crystal; space group; case; theory; remark; result
SiF3* → SiF2* + F* on the Si-terminated TaSi2(10-12) surface; -; -; harmonic transition-state theory on RPBE//rev-vdW-DF2; a lower minimum than the products' lies just after the saddle; log10 of the reverse rate constant in s⁻¹ at 300 °C, per site at unit coverages 13.1
monoclinic hafnium dioxide; -; vacant O site neighboring a C-for-O substitution, charge 0, on the O site with 3 Hf at 2.04 to 2.14 Å and the O site with 4 Hf at 2.14 to 2.25 Å, atom: Hf with 5 O at 2.05 to 2.30 Å and 1 C at 2.08 Å, 2.1 Å from the defect; PBEsol ΔSCF on r2SCAN geometries; "such values missed their lab check, which had only other elements; the frozen core may make Hf's shifts 10 to 20% too large"; Hf 4f core-electron binding energy shift (ΔCEBE) relative to the pristine lattice -0.95 eV
zirconium(III) nitride (ZrN); Fm-3m, No. 225; self-supporting film (orientation (100), thickness 0.23 nm), thickness of 1 atomic plane; PBEsol + non-self-consistent spin-orbit coupling on rescaled r2SCAN geometries; a slightly lower magnetic state may exist; Fermi-level DOS per atom 0.850 states/(eV atom)
4H-carborundum; -; N-for-C substitution neighboring a B-for-C substitution, 4H polytype, charge +1, spin 1/2, on the hexagonal site of C and the quasi-cubic site of C, about C1 symmetry, nucleus: Si with 3 C at 1.87 to 1.91 Å and 1 B at 1.98 Å, 1.98 Å from the atom with the most spin; DD-PBE0 on HSE06 geometries; the isotropic part lacks core polarization; "isotropic hyperfine interaction with the ²⁹Si nucleus 0.63 MHz; ²⁹Si anisotropic HFCC A_aniso (A∥ = A_iso + 2A_aniso) -10.5 MHz"
ZrNiH; Cmcm; r2SCAN structure, axes a < c < b; LAK + Boltzmann transport with a constant mean free path; not checked against measurements; "Δρ⊥/ρ0 (orbital, averaged over three axes, Bλ = 100 T·nm) 1.3 %; Δρ⊥/ρ0 (orbital, averaged over three axes, Bλ = 1000 T·nm) 31 %; ordinary (orbital) longitudinal magnetoresistance averaged over three axes at a field–mean-free-path product of 100 T nm 0.78 %; ordinary (orbital) longitudinal magnetoresistance averaged over three axes at a field–mean-free-path product of 1000 T nm 15 %"
Si(100)-(2×1), with one NH2 and one H on each dimer, and every NH2 on the same side of the row; -; etch step (*Si)2(*SiH)Si(NH2) + HF(g) → (*Si)2SiF(NH2) + *SiH2 (HF breaking the Si-Si dimer bond), 1.18 nm² cell; HSE06-D3(BJ)//r2SCAN+rVV10; "r2SCAN+rVV10 missed its lab check on barriers; a higher saddle may lie on the way"; "Ea (from the adsorbed state) 1.92 eV; barrier height relative to the separated reactants 1.18 eV; ΔE‡_rev 2.56 eV"
antiparallel bilayer of GaSe-type AlTe on InSe in AbbA CbbC stacking; -; bottom-up stacking notation, uppercase anions, strained into a commensurate 1×1 cell; rev-vdW-DF2 with spin-orbit coupling; not checked against measurements; "energy of the top of the valence band measured from the vacuum level on the upper side, at 0.15 of the distance from Γ to K -5.300 eV; projected weight of the highest-energy valence band state on layer 1 from the bottom 31 %; projected weight of the highest-energy valence band state on layer 2 from the bottom 69 %; Γ-valley conduction band edge Ec relative to the vacuum level on the upper side -4.385 eV; fraction of the CBM probability density in layer 1 from the bottom 82 %; fraction of the CBM probability density in layer 2 from the bottom 18 %"
Al2O3 (amorphous); -; reaction Al-O + HBr → Al-Br + H-O of one molecule with one Al-O bond, average of 3 typical bonds; r2SCAN on r2SCAN+rVV10 geometries; "the same calculation in r2SCAN+rVV10 missed its lab check on reaction energies; a learned potential made the glass; the search is unsure in glasses with a metal; many such bonds gave no path; at some sites the attacked bond doesn't fully break"; product-state energy with the free molecule plus empty glass as the zero of energy (negative = more stable) 2.86 eV
O diffusion from a deeper to a shallower site at Al/Co-terminated CoAl(110); -; 1.5 × 10¹⁴ O atoms/cm², migration from the most favorable site 2.15–4.3 Å deep to the most favorable one no deeper than 2.15 Å; rev-vdW-DF2; not checked against measurements; "overall activation barrier Ea (not ZPE-corrected) 0.02 eV; barrier zero-point correction ΔZPE -0.02 eV; frequency prefactor evaluated at 300 °C 7.5e+12 s⁻¹"
reaction 1/2 [Al(CH3)2Cl]2(g) + 1/3 [CuCl]3(g) → Cu(s) + Al(CH3)Cl2(g) + CH3(g); -; -; rev-vdW-DF2; this method missed its lab check, putting depositions too far uphill; "electronic reaction energy ΔEr 1.19 eV; ΔrG at 200 °C, pi = 1 bar for every gas 0.24 eV; ΔrG at 300 °C, pi = 1 bar for every gas 0.07 eV; ΔrG at 400 °C, pi = 1 bar for every gas -0.10 eV"
4.5×10²⁰ cm⁻³ N-doped SiC (polytype 3C, F-43m, Si-site dopant fraction 0.926%); -; periodically repeated neutral impurity with 3m point symmetry, at the pure host's r2SCAN lattice constants, SOC not included; TASK on r2SCAN geometries; "not checked against measurements; other states lie between the host-like edges"; calculated bandgap shift upon doping, measured between the host-like band edges 0.029 eV
aqueous-phase Si–H scission of SiH2F-H by the OH⁻ ion; -; plus 3 explicit H2O, etchant conc. 1 M, proceeding associatively; ωB97M-V/SMD//B3LYP-D4; this method missed its lab check; "ΔG of the reactant complex vs. separated reactants (25 °C) 32.8 kJ/mol; free energy ΔG of the reaction intermediate referenced to infinitely separated reactants (adduct, 25 °C) -21.5 kJ/mol; Gibbs free energy of TS2 (Si–H cleavage and 2 H transfers) relative to the separated reactants at 25 °C 37.5 kJ/mol; G_rel of the product complex (25 °C, reference: infinitely separated reactants) -101.6 kJ/mol"
reaction SiH3OC(CH3)(CHC(CH3)(O))* → SiH2OC(CH3)(CHC(CH3)(O))* + H* on Sc/Si-terminated ScSi(010) (axes c < a < b); -; -; r2SCAN+rVV10//rev-vdW-DF2; "the same calculation in rev-vdW-DF2 missed its lab check; the program warned about an electronic state; a lower, chelated state may have been missed; it probably has a faster way to split"; transition-state energy relative to the adsorbed reactant 0.52 eV
a-InGaZnO4; -; "Ga atom (bonded to 4 O; 2.70 Å from the defect) at interstitial H (charge -1; as a hydroxyl; nearest metals Zn at 2.3 Å, Zn at 2.5 Å, Ga at 2.6 Å, Zn at 2.6 Å and Ga at 2.7 Å)"; r2SCAN; "such values missed their lab check; a learned potential made the glass; metals trap two of the electrons, and in HSE06 such forms are almost never as stable as charge +1"; "gallium-71 quadrupolar coupling C_Q 17.2 MHz; quadrupolar asymmetry 0.36"
bulk ZrF4; C2/c; etch reaction ZrF4(s) + 2 Hacac(g) → ZrF2(acac)2(g) + 2 HF(g); rev-vdW-DF2//r2SCAN+rVV10; only r2SCAN+rVV10 has a lab check's verdict; net reaction energy per atom removed 1.65 eV
amorphous In-Ga-Zn-O (In:Ga:Zn = 2:1:1); -; "O atom (of a hydroxyl; neighbours In at 2.17 Å (which has 6 O), In at 2.25 Å (6 O), In at 2.29 Å (6 O); H at 0.967 Å; 0.97 Å from the defect) at interstitial H (charge +1; as a hydroxyl; nearest metals In at 2.7 Å, In at 2.7 Å, In at 2.8 Å, In at 3.2 Å and Ga at 3.4 Å), spectrum broadened by 1 eV, photon energies calibrated using the experimental ZnO peak"; LAK with a full core hole on r2SCAN geometries; "such values missed their lab check; a learned potential made the glass"; "onset energy of the oxygen K-edge NEXAFS spectrum at the 0.25 Mb level 533.36 eV; centroid energy of the O K-edge absorption spectrum between 528 and 548 eV 539.27 eV; oxygen K-edge absorption peak energy (1st of 2 peaks) 535.8 eV; O K-edge absorption peak energy (2nd of 2 peaks) 539.9 eV"
N(CH3)2* + HCOOH* → HN(CH3)2* + HCOO* on Mo(111); -; -; rev-vdW-DF2; this method missed its lab check; activation barrier with respect to the separately adsorbed reactants 0.35 eV
crystalline HgI2; -; molecular crystal, space group Cmc21, 2 formula units per primitive cell; rev-vdW-DF2; "this method missed its lab check on differences between like compounds; this functional's sublimation energies depend on the pseudopotentials"; "electronic energy change on sublimation (no vibrational terms) 87.0 kJ/mol; sublimation enthalpy ΔH_sub at 298 K 83.3 kJ/mol; rigid-molecule static sublimation energy (in-crystal molecular geometry) 95.6 kJ/mol; intramolecular energy change on going from the crystal conformation to the relaxed gas-phase conformation -8.6 kJ/mol"
Ga-Zn-O in the amorphous phase (Ga:Zn at. ratio 1:5); -; "Zn atom (bonded to 4 O; 2.51 Å from the defect) at an O vacancy holding two H (charge +2; as one H on metal and a hydroxyl; the missing O was bonded to 4 Zn; nearest metals Zn at 2.1 Å, Zn at 2.2 Å, Zn at 2.3 Å, Zn at 2.8 Å and Zn at 3.7 Å)"; LAK on r2SCAN geometries; "such values missed their lab check; a learned potential made the glass"; ⁶⁷Zn NMR quadrupolar coupling parameter C_Q -35.0 MHz
gas-phase reaction Zn(C2H5)F → ZnHF + C2H4; -; -; ωB97M-V//PBE0-D3(BJ); not checked against measurements; ΔH_298K of reaction 103.5 kJ/mol
Cl substituting for Co at the Σ3 (112)[1-10] symmetric tilt grain boundary in fluorite CoSi2; -; areal solute density 2.89 atoms/nm²; PBEsol + Landauer transport; "the same calculation in r2SCAN missed its lab check on pure metals' clean boundaries; the solute changed the boundary's structure; may not be converged"; "solute-induced increase in specific grain boundary resistance 0.59 fΩ m²; area-specific resistance 2.20 fΩ m²; ⟨R⟩, average electron reflection probability 64.2 %; specific Landauer conductance (per unit area) 0.2925 ×10¹⁵ S/m²"
aqueous cleavage of the Si-N bond of Si(NHSiH3)2F-NHSiH3 (a cluster model of silicon nitride) by H2O2 (keeping its O-O bond); -; plus 3 explicit H2O, etchant conc. 1 M, proceeding associatively; PBE0-D3(BJ)/SMD//B3LYP-D4; this method missed its lab check; "ΔG of the reactant complex vs. separated reactants (25 °C) 26.0 kJ/mol; ΔG(INT1, adduct) at 25 °C relative to separated reactants 66.6 kJ/mol; free energy of intermediate 2 (an adduct) with respect to the isolated reactants at 25 °C 33.7 kJ/mol; ΔG(separated reactants → adduct IM3) at 25 °C 30.9 kJ/mol; Gibbs free energy of TS3 (Si-N bond cleavage) relative to the separated reactants at 25 °C 45.5 kJ/mol; G_rel of the product complex (25 °C, reference: infinitely separated reactants) 3.5 kJ/mol"
a-SiO2 slab with 4.1 surface OH per nm²; -; "reaction Ru(chd)(CO)3 → Ru(chd)(CO)2* + CO (Ru(chd)(CO)3 = tricarbonyl(1,3-cyclohexadiene)ruthenium) at a full inhibitor layer of butylphosphonic acid (bound by BuPO3H2 + OH* → PC4H10O3* + H2O; 3.4 per nm²), at a gas pressure of 10 Pa, in a 1.45 nm² simulation cell"; transition-state theory on rev-vdW-DF2//r2SCAN+rVV10; "not checked against measurements; from a constrained structure, not a true saddle; one patch of a glass that a learned potential made; the final products' energy is unknown; the slab has a lower form; with estimated vibrations"; "common logarithm of the net per-site reaction rate in s⁻¹ at 150 °C, competition from other reactions ignored -45.1; common logarithm of the net per-site reaction rate in s⁻¹ at 250 °C, competition from other reactions ignored -36.6; common logarithm of the net per-site reaction rate in s⁻¹ at 350 °C, competition from other reactions ignored -30.7"
CoCp(CO)2 adsorbed on bare Co(0001); -; coverage 1.19 per nm², intact; r2SCAN+rVV10; -; "surface distortion energy 0.36 eV; ΔE_def of the adsorbate 2.51 eV; interaction energy (E_int) of the distorted fragments, adsorbate and surface -5.63 eV; non-local van der Waals contribution to the adsorption energy -0.82 eV"